First-principles data

crystal  case  functional  remark  result
Si(111), with one H on each top Si atom  etch step (*Si)GeCl3 + Cl(g) → *Si• + GeCl4(g) (Cl• breaking the last Ge-Si back bond, from the Ge side), 1.15 nm² cell  RPBE//r2SCAN+rVV10  not checked against measurements; without the halogen atom's spin-orbit coupling  adsorption energy of the unreacted molecule (negative = exothermic) -0.15 eV; overall reaction energy, separated reactants to separated products -1.45 eV
amorphous SiO2 with 4.1 OH per nm²  reaction O-SiH3* + H2O → O-SiH2(OH)* + H2 (co-reactant's ligand exchange; following O-H* + SiH3(NiPr2) → O-SiH3* + HNiPr2; the grafted Si is bonded to one O of the surface), 1.45 nm² cell  HSE06-D3(BJ)//r2SCAN+rVV10  not checked against measurements; one patch of a glass that a learned potential made  precursor-state adsorption energy before reaction (negative = bound) -0.63 eV; reaction energy ΔE, separated reactants → separated products -1.16 eV; pre-desorption reaction energy, from separated reactants to adsorbed products -1.21 eV; energy of desorption of the gaseous product 0.05 eV